Calculated properties

[PBEsol] Ag₇AuZn₈ [Pm3̄m] (remark: doubtful: it includes the strain energy of another functional's geometry): alloy formation enthalpy from the Pm3̄m parent compounds AgZn and AuZn = -4.014 meV per atom